Formula, Space group, Theory, Width of the hyperbolic region [eV], "Mean ε2 over 800–2500 nm (interband only, no Drude term)"
TiRh5Zn2, I4/mmm, DFT (r2SCAN), 0.00, 60
Ag5Br6, C2/m, r2SCAN+rVV10, 1.02, 2.6
Li2AgGe, R-3m, DFT (r2SCAN), 0.25, 26
Mg2Ni3P, R-3m, DFT (r2SCAN), 0.00, 36
Ta3Cu, Cmmm, DFT (r2SCAN), 0.00, 56
La5Ag5Zn2, C2/m, DFT (r2SCAN), 0.00, 47
La2AgAu, P2_1/m, DFT (r2SCAN), 0.00, 43
ThCr2Si2-type NdCo2Si2, -, DFT (r2SCAN), 0.00, 26
Ba2Ni2Zn, Immm, DFT (r2SCAN), 0.00, 24
VCo4Pt, P6/mmm, DFT (r2SCAN), 0.00, 42
Cu13Zn3, P-6m2, DFT (r2SCAN), 0.00, 21
La6As3PS2, C2/m, r2SCAN+rVV10, 0.00, 0.59